DFT results

Formula & Space group & System & Functional & Remark & Result \\
\hline
amorphous In-Ga-Zn oxide (In:Ga:Zn = 3:1:2) & - & O atom (bonded to 1 In and 2 Ga at 1.86 to 2.11 Å), defect-free, quenched sample 1 & r²SCAN & such values missed their lab check; a learned potential made the glass & oxygen-17 quadrupolar coupling C_Q 5.40 MHz; EFG asymmetry parameter η 0.13 \\
(110) face of bare molybdenum & - & ordered monolayer of the thiol C6H6S (R-SH → RS* + ½ H2, R = phenyl), 4.77 molecules per nm², 2 per cell & rev-vdW-DF2 & this kind of calculation missed its lab check & ML thickness (top atom of uncoated substrate to top atom of film, leaving out H) 6.3 Å \\
bare germanium (001) wafer surface, 2×1 reconstructed & - & reaction SiHCl3(g) → SiCl3* + H* (dissociative adsorption) at the two atoms of one dimer (bare Ge and bare Ge), 2.56 nm² cell & transition-state theory on rev-vdW-DF2//r2SCAN+rVV10 & r2SCAN+rVV10 missed its lab check on barriers & log10 r (r in s⁻¹ per free site), from the gas phase at 1 Torr and 300 °C -0.9; log10 r (r in s⁻¹ per free site), from the gas phase at 1 Torr and 400 °C -0.6; log10 r (r in s⁻¹ per free site), from the gas phase at 1 Torr and 500 °C -0.3; log10 of the rate coefficient in s⁻¹ for crossing the barrier out of the adsorbed state at 300 °C 7.1; log10 of the rate coefficient in s⁻¹ for crossing the barrier out of the adsorbed state at 400 °C 7.9; log10 of the rate coefficient in s⁻¹ for crossing the barrier out of the adsorbed state at 500 °C 8.4 \\
zinc-blende GaAs & F-43m & O on As's site, charge 0, spin 1/2, about C3v symmetry, nucleus: Ga with 3 As at 2.46 Å, with the most spin & HSE & this charge is never the stable one; the isotropic part lacks core polarization & gallium-69 hyperfine parameter along the principal axis of weakest coupling 1645 MHz; gallium-69 hyperfine parameter along the principal axis of second-strongest coupling 1645 MHz; largest-magnitude principal value of the ⁶⁹Ga hyperfine tensor 1871 MHz \\
α-cristobalite SiO$_2$(101) surface with a single-silanol density of 4.9 nm⁻² & - & reaction O-HfCl2(OH)* + H2O → O-HfCl(OH)2* + HCl (co-reactant's ligand exchange; following O-H* + HfCl4 → O-HfCl3* + HCl and then O-HfCl3* + H2O → O-HfCl2(OH)* + HCl; the grafted Hf is bonded to one O and one OH of the surface), 1.63 nm² cell & ωB97M-V//r2SCAN+rVV10 & not checked against measurements & ΔE$_{ads}$ before reaction (negative if bound) -0.81 eV; overall reaction energy, from separated reactants to separated products 0.29 eV; energy of reaction from isolated reactants to adsorbed products, before any product desorbs 0.03 eV; product desorption energy 0.26 eV \\
the gas-phase reaction SiCl(CH3)3 + Si(NH2)4 → Si(CH3)3(NHSi(NH2)3) + HCl & - & second reactant: a molecular model of an amino group; surface modeled: silicon nitride & transition-state theory with Eckart tunneling on ωB97M-V//ωB97X-D3(BJ) & not checked against measurements & high-pressure-limit log₁₀(reaction efficiency per collision) at 100 °C -16.2; high-pressure-limit log₁₀(reaction efficiency per collision) at 200 °C -14.1; high-pressure-limit log₁₀(reaction efficiency per collision) at 300 °C -12.7; high-pressure-limit log₁₀(reaction efficiency per collision) at 400 °C -11.7 \\
bare TiN(100) surface & - & reaction MoCl5 → MoCl4* + Cl* at a full inhibitor layer of butylamine (bound by BuNH2 → C4H10N* + ½ H2; 5.6 per nm²), 1.78 nm² cell & rev-vdW-DF2//r2SCAN+rVV10 & not checked against measurements; from a constrained structure, not a true saddle & transition-state energy relative to the separated reactants -0.50 eV; E$_{TS}$(inhibited) − E$_{TS}$(uninhibited), each at its best site 4.33 eV \\
non-crystalline Al$_2$O$_3$ bearing 7.2 fluorine atoms per nm² & - & etch step HBr(g) → Br (on 1 Al) + H (on 1 O) (HBr splitting its H-Br bond, starting over Al and O), 1.11 nm² cell & r2SCAN+rVV10 & one patch of a glass that a learned potential made; the surface is metastable, as it has a lower form & scissile Br–H bond length in the transition structure 1.58 Å; ν$_{imag}$(TS) (lower bound) 446 cm-1 \\
bare Si(100), with buckled dimers (p(2×2)) & - & Cl atom (bonded to Si of the surface; one of 2 alike) of reacted Cl2 (split into 2 × Cl (on Si)), coverage 0.85 per nm² & r2SCAN on r2SCAN+rVV10 geometries & other products may be lower & atoms-in-molecules (AIM) charge on Cl in the ground state -0.76 e; Cl Bader charge (core-hole state, incl. hole charge) -0.02 e; number of electrons gained by the adsorbate on core-hole formation from Bader analysis, which overestimates the charge transfer 0.25; full span of initial-state Cl 2p3/2 XPS shifts within the set of like atoms (highest − lowest) 0.17 eV \\
bare Ru(0001) & - & reaction C6H15O3Si* + H2 → Si(nPr)(OMe)3 + H* at a full inhibitor layer of trimethoxy(propyl)silane (bound by Si(nPr)(OMe)3 → SiC6H15O3* + ½ H2; 1.9 per nm²), 1.57 nm² cell, gas at 10 Pa & transition-state theory on r2SCAN+rVV10 & this method missed its lab check on layers' densities and losses; a barrierless path may exist; a higher saddle may lie on the way; the adsorbed molecule has a nearly broken bond; the loss may only thin the layer; the reference surface relaxed to a lower form & log10 of the site-normalized net reaction rate in s⁻¹ at 150 °C, with competing channels neglected 1.1; log10 of the site-normalized net reaction rate in s⁻¹ at 250 °C, with competing channels neglected 4.2; log10 of the site-normalized net reaction rate in s⁻¹ at 350 °C, with competing channels neglected 4.9; log10 of the site-normalized net reaction rate in s⁻¹ at 450 °C, with competing channels neglected 4.9 \\
hydroxylated monoclinic ZrO2(-111), with 4.5 bridging OH per nm² & - & reaction O-H* + Mo(NtBu)2(NMe2)2 → O-Mo(NtBu)(NHtBu)(NMe2)2* (Mo(NtBu)2(NMe2)2 = bis(tert-butylimido)bis(dimethylamido)molybdenum), 1.33 nm² cell & r2SCAN+rVV10 & this method missed its lab check on barriers & transition-state energy relative to the separated reactants -1.92 eV \\
low-k organosilicate glass (SiCOH) with a 1:3 CH3:Si ratio (Si$_{30}$C$_{10}$O$_{55}$H$_{30}$ supercell) & - & reaction Si-O + NH3 → Si-NH2 + H-O of one molecule with one Si-O bond, at one 1.62 Å bond picked for a low transition state, with the attacked Si bonded to 4 O, and the leaving O to 2 Si at an angle of 122° to the bond & r2SCAN on r2SCAN+rVV10 geometries & barely checked against measurements; the glass is a bond-switching model; probably about 0.2 eV too low, to judge by coupled cluster on molecules & transition-state energy relative to the gas-phase molecule and pristine glass 0.95 eV \\
an adatom of S on free-standing monolayer h-BN & - & - & HSE & - & charge state with the lowest formation energy at midgap E$_F$ 0.00 e; maximum stable charge state 0.00 e; lowest thermodynamically stable charge state -1 e \\
formation of Mo(NH)I$_2$* and HI* from Mo(HI)(NH)I$_2$* on the Mo/N-terminated (001) facet of β-phase Mo$_2$N & - & - & rev-vdW-DF2 & this method missed its lab check; a bond is so stretched that an adsorbate may be little more than its pieces; the program warned about an electronic state; the path may not begin at the reactant's pose; only an estimate, as no saddle converged & forward barrier E$_a$,fwd, referenced to the adsorbed reactant 0.16 eV \\
a-In–Ga–Zn–O with cation ratio In:Ga:Zn = 10:1:1 & - & O atom (bonded to 3 In; 2.90 Å from the defect) at interstitial H (charge -1; as a hydroxyl; nearest metals In at 2.4 Å, In at 2.5 Å, In at 2.6 Å, In at 2.7 Å and In at 2.9 Å) & r²SCAN & not checked against measurements; a learned potential made the glass; the structure isn't a minimum in HSE06; it may ionize in a larger cell; metals trap two of the electrons, and in HSE06 such forms are almost never as stable as charge +1; includes a lasting rearrangement of the glass; without the cell's charged background, about 0.2 eV higher per unit of positive charge; with the core hole its sign may differ & O 1s binding energy shift in the initial-state approximation, relative to the O mean in the pristine film 0.04 eV; initial-state oxygen 1s core-electron binding energy minus that of the same atom without the defect 0.06 eV \\
reaction Ir(MeCp)(cod)(g) + 5 HCHO(g) → Ir(s) + 19/6 cyclo[C(CH2)CHCHCHCH](g) + 5 H2O(g) & - & cod: 1,5-cyclooctadiene & rev-vdW-DF2 & this method missed its lab check, putting depositions too far uphill & ΔE$_{rxn}$ (electronic) -1.65 eV; Gibbs free energy of reaction at 200 °C and 1 bar partial pressure of each gas -3.33 eV; Gibbs free energy of reaction at 300 °C and 1 bar partial pressure of each gas -3.69 eV; Gibbs free energy of reaction at 400 °C and 1 bar partial pressure of each gas -4.06 eV \\
gaseous CF2=CFCH=CH2 & - & name: 1,1,2-trifluoro-1,3-butadiene & ωB97M-V//ωB97X-D3(BJ) & - & E(cation//cation) − E(cation//neutral) -0.38 eV \\
monoclinic HfO2 & P21/c & Pd on Hf's site, net spin 1 μB at charge -1 and 0 μB at charge -2, in a metastable form at charge -1 & DD-r2SCAN & a lower electronic state was found; the host also self-traps holes; such values missed their lab check & classical (Franck-Condon) emission energy for radiative hole capture at charge -2 1.42 eV; vertical optical ionization energy, hole to the valence band, initial charge state -1 4.23 eV \\
Si–Ge bond oxidation by peracetic acid in water (SiF$_3$–GeH$_3$ cluster model of SiGe) & - & 3 further explicit waters, etchant at 1 mol/L, multistep oxidation & r2SCAN-D4/SMD//B3LYP-D4 & this method missed its lab check; ωB97M-V's barriers for Ge and SiGe are far above those from measured etch rates & ΔG‡(25 °C, largest rise from reactants or any earlier minimum) 26.6 kJ mol⁻¹; log10 k (Eyring, per bond, k in s⁻¹, 25 °C, 1 M etchant) 8.1 \\
the gas-phase ion-pair formation e⁻ + Hthd → (CH3)2CC(OH)CHC(O)C(CH3)3⁺ (rearranged) + CH3⁻ + e⁻ & - & parent molecule: 2,2,6,6-tetramethyl-3,5-heptanedione (enol) & B2GP-PLYP-D3(BJ)//ωB97X-D3(BJ) & not checked against measurements & E$_{th}$ (thermochemical, 0 K) 8.82 eV \\
β-Si$_3$N$_4$ & - & Pb atom occupying a Si lattice site (Pb$_\text{Si}$), with the pure elements as reservoirs & r2SCAN with HSE06 band edges & not converged with the cell's size; not checked against measurements & defect formation enthalpy with the Fermi energy at midgap 7.17 eV; ground-state defect charge for E$_F$ − E$_V$ = E$_g$/2 0.00 e \\
gaseous AlH2Cl & - & name: chlorodihydridoaluminium & ωB97M-V//ωB97X-D3(BJ) & - & E(cation//cation) − E(cation//neutral) -0.31 eV; energy change of the anion on relaxation from the neutral geometry -0.44 eV \\
gas-phase dissociative ionization e⁻ + RhCp(CO)(PH3) → RhCp(CO)⁺ + PH3 + 2 e⁻ & - & - & B2GP-PLYP-D3(BJ)//ωB97X-D3(BJ) & not checked against measurements & E$_{th}$ (thermochemical, 0 K) 9.17 eV \\
H interstitial in amorphous In-Ga-Zn-O (In:Ga:Zn = 2:2:1) & - & 168-atom sample no. 1 & HISS & a learned potential made the glass; not checked against measurements & energy below the CB edge at which the formation energies of the most stable +1 site and the most stable -1 site cross (hydride only for charge -1) -0.68 eV; (+1/-1) charge transition level below the conduction band minimum, between the most stable site of each charge state -0.46 eV \\